DFT results

According to r2SCAN+D4, B4As3P (space group P63mc) has an average electron effective mass of 0.31 m₀.

At the revTPSS level, Ra2ScSbO6 (space group Fm-3m) shows a formation enthalpy of -2.7 eV per atom.

At the EAM (force field) level, NiPtCu12 (space group P-1) shows a shear modulus (VRH average) of 55.99 GPa, an E_VRH of 146.0 GPa, a highest Γ-point phonon frequency of the simulation cell of 284.8 cm⁻¹, a NiCu6–PtCu6 mixing energy (C2/m endmembers as reference) of 2.074 meV atom⁻¹, a ν (Hill average) of 0.304 and a longitudinal wave speed cL in a polycrystal of 4.387 km s⁻¹.

At the PBEsol level, Co substituting for Ni in ZrNiInSe3 (space group Cmcm) (1 in 6) shows a density of states N(E) averaged over approximately EF ± 0.4 eV of 0.519 states/eV per atom, a spin polarization near the Fermi level of -6.27 %, a total spin magnetic moment of the cell of 1.421 Bohr magnetons and a maximum local spin moment of 1.122 Bohr magnetons.